Crystal  System  Method  Defect bond length d_F-Si (shortest) [Å]  Total spin moment m_spin [Bohr magnetons]
4H-CSi  As_Si-F_C associate, 4H host, C1-symmetric defect of net charge 0  DFT (r2SCAN)  1.632  0